[r²SCAN+rVV10] WMoCuAl5 [P4/mmm]: density of states N(E) averaged over approximately EF ± 0.4 eV = 0.123 states/eV per atom
[DFT (PBE)] SnMoSe4 [P-6m2], P replacing Se (P_Se) (next to 3 Mo), site fraction 1/16: density of states N(E) averaged over approximately EF ± 0.4 eV = 0.340 states/eV per atom
[DFT (r2SCAN)] TiZnTe4 [P2/m], neutral Te vacancy (4-fold site), 24-atom cell: density of states N(E) averaged over approximately EF ± 0.4 eV = 0.425 states/eV per atom
[PW91] Hf3TaTi4Si8 [Pm], Al substituting for Si (site 8 of 8), 6.25% Al: density of states N(E) averaged over approximately EF ± 0.4 eV = 0.394 states/eV per atom
[DFT-LDA] TaMoS3Te [P3m1], neutral Ta vacancy, 24-atom cell: density of states N(E) averaged over approximately EF ± 0.4 eV = 0.363 states/eV per atom
[DFT-LDA] Sc3Ta3AlGaN2 [Amm2]: density of states N(E) averaged over approximately EF ± 0.4 eV = 0.540 states/eV per atom
[DFT-LDA] Hf4TiN5 [I4/mmm]: density of states N(E) averaged over approximately EF ± 0.4 eV = 0.337 states/eV per atom
[DFT (PBEsol)] Ir5Sn7 [I4mm] (remark: doubtful): density of states N(E) averaged over approximately EF ± 0.4 eV = 0.372 states/eV per atom